{"compound": "rutile tin dioxide", "space_group": "P42/mnm", "system": "manganese hopping between interstitial positions, path: the lowest for long-range travel along one line, charge +2", "method": "DFT-HSE06", "remark": "the supercell may bias an open shell's anisotropy; not checked against measurements", "lowest principal value of the saddle's elastic dipole less the ground state's orientation average (positive if it expands the crystal) [eV]": 0.6, "middle principal value of the saddle's elastic dipole less the ground state's orientation average (positive if it expands the crystal) [eV]": 0.6, "highest principal value of the saddle's elastic dipole less the ground state's orientation average (positive if it expands the crystal) [eV]": 1.0}
{"compound": "reaction Pt(CH3)3(Cp)* → Pt(CH3)3* + (Cp)* on Si-terminated PtSi(011) (axes b < a < c) precovered with 17.7 Pt per nm²", "system": "1.58 nm² cell", "method": "rev-vdW-DF2", "remark": "this method missed its lab check on clean surfaces' barriers; an adsorbed state may be short-lived; the barrier may be far too high, as the path may not begin at the reactant's lowest pose; the surface itself rearranges", "activation barrier from the adsorbed reactant [eV]": 0.40}
{"compound": "monolayer MoS2", "system": "one impact of a neutral 50 eV Ar atom, incident at 75° from the normal, on a line that passes 1.18 Å from S at the top and 0.63 Å from S at the top, slab at 0 K, at the moment of the greatest force on the projectile", "method": "PBEsol on r²SCAN geometries", "remark": "not checked against measurements; one trajectory, not a mean", "potential energy (relative to the slab at rest and the projectile far away) [eV]": 5.58}
{"compound": "a shorted capacitor of wurtzite AlN (0001) between Ti-ended TiN(111) electrodes", "system": "8 cation planes thick, rock-salt TiN strained to fit the film, abrupt single-domain model, with 1/3 N added for each outermost cation at its top interface, at the top electrode", "method": "TASK on r²SCAN+rVV10 geometries", "remark": "the same calculation in r2SCAN+rVV10 missed its lab check; includes any change in the interface's bonding", "change in the electron barrier on polarization switching (pointing away from the electrode minus toward it) [eV]": -0.03}
{"compound": "H2O adsorbed on Mo(321) precovered with 6.3 I per nm²", "system": "1.11 nm² cell", "method": "r²SCAN+rVV10//rev-vdW-DF2", "remark": "the same calculation in rev-vdW-DF2 missed its lab check on clean surfaces", "adsorption energy (negative if bound) [eV]": -0.76, "change in adsorption energy from the clean surface (positive if weaker) [eV]": 0.21}
{"compound": "H at an interstitial site in amorphous In-Ga-Mg oxide (In:Ga:Mg = 1:1:1 at. ratio)", "system": "154-atom sample no. 4", "method": "DD-PBE0 + transition-state theory with r²SCAN prefactors", "remark": "a learned potential made the glass; the activation energy is too high, to judge by measurements on In-Ga-Zn oxides", "activation energy of the defect's diffusivity (charge +1, 100 to 400 °C) [eV]": 1.45, "log10 of the diffusivity's Arrhenius prefactor in cm²/s (charge +1, 100 to 400 °C)": -0.5}
{"compound": "hexagonal La2O3(0001) hydroxylated to 10.0 OH groups/nm²", "system": "C atom (in C6H18N3Ta; bonded to 3 H and N; one of 6 alike) of the adsorbed product of the step O-H* + O-Ta(NMe2)4* → (O)2Ta(NMe2)3* + HNMe2 (earlier: Ta(NMe2)5 binds at O-H and loses NMe2 as HNMe2), coverage 0.83 per nm²", "method": "r²SCAN on r²SCAN+rVV10 geometries", "remark": "one of several forms of this termination; the surface is metastable, as it has a lower form; the product may have lower forms; a little less sure, as it converged slowly", "Bader charge of C (with the core hole, counting its charge) [e]": -0.75, "adsorbate's gain of Bader electrons with the core hole (which overstates the charge transfer)": 0.17}
{"compound": "tungsten", "space_group": "Im-3m", "system": "Mg substituting for W at a ⟨100⟩ edge dislocation, Burgers vector ⟨100⟩, line along ⟨011⟩, glide plane (011), one defect per 8.9 Å of line", "method": "DFT-PBEsol", "remark": "the same calculation in r2SCAN missed its lab check", "binding energy to the dislocation (positive if they attract) [eV]": 1.15}